{"formula": "BaSr3Rh2H10", "sg": "Pmm2", "xc": "HSE", "ΔH_f [eV atom⁻¹]": -0.7}
{"formula": "Au5Sn", "sg": "R32", "case": "Y substituting for Sn, 1 in 4", "xc": "GGA-PBEsol", "remark": "doubtful", "energy of substitution [eV]": -2.2}
{"formula": "TiVAs", "sg": "P4/nmm", "case": "(100) surface, 5.3 Å film", "xc": "vdW-DF2", "mean density of states in a window of roughly ±0.2 eV centred on E_F [states/eV per atom]": 0.949}
{"formula": "Sc₃In₃Ga₂N₈", "sg": "C2/m, monoclinic", "case": "phosphorus-on-nitrogen substitution (site 5 of 5), 1-in-24 replacement", "xc": "HSE", "remark": "doubtful: it includes the strain energy of another functional's geometry", "energy of substitution [eV]": 2.3}
{"formula": "Sc₂Se₃", "sg": "P3̄m1, trigonal", "case": "nanosheet, 2-layer", "xc": "HSE06+D3", "E_vac − E_CBM [eV]": 4.7}
{"formula": "LaPdGa₂Si", "sg": "Imm2, orthorhombic", "case": "(100)-oriented surface, 6.3-Å-thick slab", "xc": "GGA-PBEsol", "E_vac − E_F [eV]": 4.0}
{"formula": "MoVS₃Se", "case": "iodine-on-sulfur substitution (site 2 of 3) in a sheet, 16.7% I doping", "xc": "HSE", "remark": "doubtful", "E_vac − E_F [eV]": 6.0}
{"formula": "CaBi₂O₆", "sg": "P3̄1m, trigonal", "case": "(112̄0)-oriented surface, 5.5-Å-thick slab", "xc": "HSE", "calculated band-gap energy [eV]": 2.5}
{"formula": "La₂PdGa", "sg": "P4/mmm, tetragonal", "case": "(110)-oriented surface, 10.3-Å-thick slab", "xc": "LDA", "E_vac − E_F [eV]": 3.0}
{"formula": "LaBiO₄", "case": "slab cut parallel to the (001) plane, thickness ≈ 10 Å, indices referred to the ordered cell, S substituted for the outermost O", "xc": "HLE16", "ionization energy [eV]": 7.3}
{"formula": "scheelite-type EuMoO₄", "xc": "r²SCAN+SOC", "calculated band-gap energy [eV]": 0.0}
{"formula": "Hf4Pd", "sg": "I4/mmm", "xc": "MACE-MPA-0 (machine-learned potential)", "ΔH_f [eV atom⁻¹]": -0.3}
{"formula": "Mg₂PbMnO₆", "sg": "R3, rhombohedral", "case": "tantalum-on-lead substitution, 1-in-4 replacement", "xc": "HISS", "calculated widest gap in the density of states around E_F [eV]": 2.342, "calculated highest occupied to lowest unoccupied eigenvalue gap [eV]": 0.000, "total spin moment m_s of the cell [Bohr magnetons]": 13, "maximum atom-resolved spin moment [Bohr magnetons]": 3.135}
{"formula": "Ga4N3As", "sg": "Cm", "case": "(010) surface, 5.0 Å film", "xc": "HSEsol", "remark": "doubtful: it includes the strain energy of another functional's geometry", "surface energy σ [J/m²]": 0.9}
{"formula": "Tl₂HgBr₄", "sg": "C2/m, monoclinic", "xc": "GGA-PBEsol", "remark": "without LO-TO splitting", "highest phonon wavenumber at q = 0 (without LO–TO splitting) [cm^-1]": 189}
{"formula": "CrZrCN", "sg": "R3m", "case": "(11-20) surface, 6.3 Å film", "xc": "HSE", "remark": "not the ground state; doubtful", "E_vac − E_F [eV]": 2.9}
{"formula": "SrAg₃Ga₉", "sg": "P1̄, triclinic", "case": "neutral missing gallium atom (site 5 of 5), relative to the pure elements, supercell of 26 atoms", "xc": "SevenNet-l3i5 (machine-learned potential)", "defect formation enthalpy ΔH_f [eV]": 0.0}
{"formula": "Ga2Al2As3Sb", "sg": "P3m1", "case": "Si substituting for Al (site 2 of 2), 1 in 8", "xc": "GGA-PBEsol", "calculated highest occupied to lowest unoccupied eigenvalue gap [eV]": 0.000}
{"formula": "MgScGa", "sg": "Pnma, orthorhombic", "xc": "GGA-PBEsol", "mean atomic volume [Å3/atom]": 20}
{"formula": "double perovskite MgLa₂GeO₆", "case": "silver-on-magnesium substitution, 1-in-4 replacement", "xc": "HSE", "remark": "doubtful: it includes the strain energy of another functional's geometry", "energy of substitution [eV]": 7.6}
{"formula": "MoPt₆Ni₅", "case": "slab cut parallel to the (001) plane, approximately 11 Å in thickness, {110}-oriented in the parent tetragonal frame, iron in place of the outermost nickel", "xc": "optPBE-vdW", "mean density of states in a window of roughly ±0.2 eV centred on E_F [states/eV per atom]": 1.067, "degree of spin polarisation around E_F [%]": -41.84, "maximum atom-resolved spin moment [Bohr magnetons]": 2.997}
{"formula": "GeSi7", "sg": "Pmm2", "xc": "GGA-PBEsol", "calculated highest occupied to lowest unoccupied eigenvalue gap [eV]": 0.172}
{"formula": "scheelite-type SrMoO4", "sg": "I41/a", "case": "Cd substituting for Sr, 1 in 4", "xc": "GGA-PBEsol", "a [Å]": 5.329, "unit-cell edge length c [Å]": 11.66, "mean dopant-site bond length (CN = 8) [Å]": 2.470, "ΔV_atom/V_atom [%]": -3.979}
{"formula": "Sn₂Pb₂GeSTe₄", "sg": "Imm2, orthorhombic", "xc": "LDA", "ΔH_f [eV atom⁻¹]": -0.3}
{"formula": "Hf₃TaN₄", "sg": "Pmm2, orthorhombic", "xc": "MS-B86bl", "mean density of states in a window of roughly ±0.4 eV centred on E_F [states/eV per atom]": 0.308}
{"formula": "Cd3ZnS3Se", "sg": "Cm", "case": "(010) surface, 6.1 Å film", "xc": "r²SCAN", "calculated band-gap energy [eV]": 2.5}
{"formula": "Y₃ZnAl₂", "sg": "P4/mmm, tetragonal", "case": "gallium-on-aluminum substitution, 1-in-8 replacement", "xc": "HSE", "remark": "doubtful: it includes the strain energy of another functional's geometry", "energy of substitution [eV]": -0.3}
{"formula": "WPt14Pd", "sg": "P4/mmm", "case": "neutral W-on-Pt antisite (site 2 of 5), 32-atom cell, from the pure elements", "xc": "PET-OMat-S (machine-learned potential)", "defect formation enthalpy ΔH_f [eV]": -0.2}
{"formula": "AlBP₂", "sg": "Pmn2₁, orthorhombic", "case": "(100)-oriented surface, 12.1-Å-thick slab", "xc": "HISS", "calculated direct gap E_g,dir [eV]": 2.796}
{"formula": "Y₆ZnTe₂", "sg": "P6̄2m, hexagonal", "case": "selenium-on-tellurium substitution, 1-in-6 replacement", "xc": "BEEF-vdW", "mean density of states in a window of roughly ±0.4 eV centred on E_F [states/eV per atom]": 1.264}
{"formula": "Ca5AuSi2", "sg": "Fmmm", "case": "Na substituting for Ca (site 2 of 3), 1 in 20", "xc": "HISS", "mean density of states in a window of roughly ±0.4 eV centred on E_F [states/eV per atom]": 0.408}
{"formula": "Ti₂TlC MAX phase", "case": "silicon-on-carbon substitution, 1-in-8 replacement", "xc": "r²SCAN", "a [Å]": 3.211, "unit-cell edge length c [Å]": 14.18, "mean dopant-site bond length (CN = 6) [Å]": 2.351, "ΔV_atom/V_atom [%]": 3.433}